1. the reaction Ru(Me-amd)2* + H* → Ru(Me-amd)* + HMe-amd* on Ru/Si-terminated CsCl-type RuSi(110), HMe-amd: N,N'-dimethylacetamidine, Me-amd: N,N'-dimethylacetamidinate: rev-vdW-DF2 (remark: this method puts whole depositions too far uphill) reaction energy (each species adsorbed separately) 1.04 eV
2. gas-phase dissociative electron attachment e⁻ + Mg(NEtMe)(OH) → Mg(OH) + NEtMe⁻: PBE0-D3(BJ)//ωB97X-D3(BJ) (remark: not checked against measurements) thermochemical threshold energy at 0 K 2.22 eV
3. Cl-covered α-cristobalite SiO2(101) (Cl coverage 4.9 nm⁻²), Mo(CO)6 adsorbed, slab cell with a surface area of 1.63 nm²: ωB97M-V//r²SCAN+rVV10 (remark: not checked against measurements) molecular adsorption energy (negative if bound) -0.52 eV
4. H/Ge(110) at a coverage of one H on every top-layer Ge atom, etch step (*Ge)(*GeH)2GeH + HCl(g) → (*Ge)(*GeH)GeHCl + *GeH2 (HCl breaking the Ge-Ge chain bond), 1.36 nm² slab model: transition-state theory on r²SCAN+rVV10 (remark: this method missed its lab check on barriers) log10 of the rate of crossing the barrier in s⁻¹ (from the gas at 1 Torr, per free site, 25 °C) -26.0, log10 of the rate of crossing the barrier in s⁻¹ (from the gas at 1 Torr, per free site, 250 °C) -13.3, log10 of the rate of crossing the barrier in s⁻¹ (from the gas at 1 Torr, per free site, 600 °C) -6.4, log10 of the rate constant of crossing the barrier in s⁻¹ (from the adsorbed state, 25 °C) -19.2
5. gas-phase fragmentation pathway [NH]⁺ → [H]⁺ + N: ωB97M-V//ωB97X-D3(BJ) (remark: not checked against measurements; a ground state's spin is unsure) dissociation energy at 0 K 3.47 eV
6. CuAu-I ordered InGaAs2, C replacing As neighboring C replacing As (C_As–C_As), In and Ga in alternate (001) planes (the real alloy is mostly random), charge +2, atom: In with 2 C at 2.64 to 3.11 Å, 2 As at 2.70 to 2.80 Å and 1 In at 3.07 Å, 2.0 Å from the defect: PBEsol ΔSCF on r²SCAN geometries (remark: such values missed their lab check, which had only other elements; one k-point can split like atoms by about 0.3 eV) core-level In 3d binding-energy shift (relative to the perfect crystal) 0.64 eV
7. nitrided SiO2 film on the Si(001) substrate, O atom (bonded to 2 Si at 1.63 Å with an angle of 162°; 0.9 Å into the Si from the interface) in a stack: r²SCAN ΔSCF on HSE06 geometries (remark: atoms' shifts narrowly missed their lab check; one small model of the interface; includes this model's interface dipole) core-level O 1s binding-energy shift (relative to the mean line inside the amorphous SiO2) -1.20 eV
8. hydroxylated m-HfO2(-111) with terminal and bridging OH coverages of 2.3 and 2.3 nm⁻², Si atom (in C4H12NSi; bonded to N and 2 C, and to O of the surface) of the adsorbed product of the step O-H* + SiMe2(NMe2)2 → O-SiMe2(NMe2)* + HNMe2, surface coverage 0.76 nm⁻²: PBEsol ΔSCF on r²SCAN+rVV10 geometries (remark: not checked against measurements; the product may have lower forms) core-level Si 2p3/2 binding-energy shift (relative to Si bonded to 2 N and 2 C in gaseous SiMe2(NMe2)2) 0.04 eV